DFT results

crystal, space group, case, functional, remark, threshold defect concentration (lowering the lattice thermal conductivity at 300 K by 10%) [cm⁻³], threshold defect concentration (lowering the lattice thermal conductivity at 300 K by 50%) [cm⁻³]
3C-SiC, F-43m, "substitutional Y on the Si site, electrically neutral, paramagnetic with 1 unpaired e⁻", HSE06 (partly with r²SCAN force constants) + T-matrix and Boltzmann transport, "the same calculation in r2SCAN missed its lab check; leaves out scattering by the defect's spin or reorientation; may not be converged in the phonon mesh; from a small supercell, whose images affect the defect strongly", 1.6e+18, 3.9e+19
gallium arsenide GaAs, -, "Ta at an interstitial site, defect charge +2, spin moment 3 μ_B, phonon-electron scattering not included", PBEsol (partly with r²SCAN force constants) + T-matrix and Boltzmann transport, the same calculation in r2SCAN missed its lab check on dopants that give free carriers; the defect's scattering is probably a little low; leaves out scattering by the defect's spin or reorientation, 7.2e+18, 1.1e+20
rutile SnO2, -, "Cu at an interstitial site, +2 charge state with 1 unpaired spin, without phonon-carrier scattering, isotropic average", HSE06 (partly with r²SCAN force constants) + T-matrix and Boltzmann transport, the same calculation in r2SCAN missed its lab check on dopants that give free carriers; the defect's scattering is probably a little low; leaves out scattering by the defect's spin or reorientation, 1.4e+19, 2e+20
alpha-Ga2O3, -, "Mg at an interstitial site, +2 charge state, excluding phonon scattering by free carriers, isotropic average", r²SCAN + T-matrix and Boltzmann transport, this method missed its lab check on dopants that give free carriers; the defect's scattering is probably a little low, 4.7e+19, 8.4e+20
diamond-cubic Ge, Fd-3m, "Ta on Ge's site, charge +1, Ta relaxed off the site, like an interstitial beside a vacancy, no free-carrier scattering", PBEsol (partly with r²SCAN force constants) + T-matrix and Boltzmann transport, "the same calculation in r2SCAN missed its lab check on dopants that give free carriers; from a small supercell, whose images affect the defect strongly; the host's gap nearly or wholly closes in this functional; the force constants are rough; sensitive to a small gap between the defect's levels", 3.2e+18, 5.1e+19
indium arsenide InAs, -, "Zn at an interstitial site, q = +2, without phonon-carrier scattering", PBEsol (partly with r²SCAN force constants) + T-matrix and Boltzmann transport, the same calculation in r2SCAN missed its lab check on dopants that give free carriers; the defect's scattering is probably a little low; the host's gap nearly or wholly closes in this functional, 1e+19, 2e+20
zinc oxide ZnO, -, "Fe at an interstitial site, q = +2, S = 4/2, without phonon–carrier scattering, orientational average", HSE06 (partly with r²SCAN force constants) + T-matrix and Boltzmann transport, the same calculation in r2SCAN missed its lab check on dopants that give free carriers; the defect's scattering is probably a little low; leaves out scattering by the defect's spin or reorientation, 7.4e+18, 1.2e+20
indium nitride InN, -, "substitutional Ti on the In site, +1 charge state, excluding phonon scattering by free carriers, isotropic average", HSE06 (partly with r²SCAN force constants) + T-matrix and Boltzmann transport, "the same calculation in r2SCAN missed its lab check on dopants that give free carriers; the defect's scattering is probably a little low; from a small supercell, whose images affect the defect strongly", 6.6e+18, 1.5e+20
monoclinic HfO2, -, "Mg at an interstitial site, +2 charge state, excluding phonon scattering by free carriers, isotropic average", r²SCAN + T-matrix and Boltzmann transport, this method missed its lab check on dopants that give free carriers; the defect's scattering is probably a little low; the host's anharmonic force constants fit less well than usual, 4.5e+19, 7.5e+20